Task: estimate the HSE06 on r²SCAN geometries result for a Ga atom (with a share of the trapped electrons; neighbours O at 1.89, 1.90 and 1.95 Å; nearest metal Zn at 2.42 Å; 1.75 Å from the defect) at an O vacancy (charge 0; the missing O was bonded to 1 In, 1 Ga and 1 Zn; nearest metals Zn at 1.7 Å, Ga at 1.7 Å, In at 2.5 Å, Ga at 2.6 Å and In at 2.9 Å) in InGaZnO4 in the amorphous phase (remark: such values missed their lab check; a learned potential made the glass; includes a lasting rearrangement of the glass; the sign means little, as η is near 1).
Answer: ⁷¹Ga NMR quadrupolar coupling parameter C_Q -17.6 MHz and quadrupolar asymmetry 0.97